We ran PW91 on Ru3Ga4 in #12 (-0.5% biaxial strain in the (100) plane) and found that its density of states within about 0.4 eV of the Fermi level is 0.718 states/eV per atom.
We ran DFT-PBE on NbWSe4 in #187 and found that its density of states within about 0.4 eV of the Fermi level is 0.399 states/eV per atom.